Simulation summary

- tetragonal ZrSiO4 (zirconium(IV) silicate) in #125: PBEsol static ε_r 17.0 [experiment: ZrSiO4 (zircon, I41/amd): static permittivity 12 (ceramic, approximate value)]
- orthorhombic CoAg3 in #25, under uniaxial strain of -3% in the [100] direction: PBEsol longest center-to-vertex distance in the Co coordination polyhedron 2.817 angstrom, mean lateral strain ε_lat 0.963 %
- monoclinic KCoSiO4 in #9: PBE+U cell length a 5.338 angstrom, unit-cell parameter b 9.156 angstrom, cell length c 8.918 angstrom, angle β between the conventional lattice vectors a and c 91.40 degrees
- monoclinic CrMoB8 in #12: LDA near-Fermi-level density of states (DOS, window half-width ≈ 0.2 eV) 0.107 states/eV per atom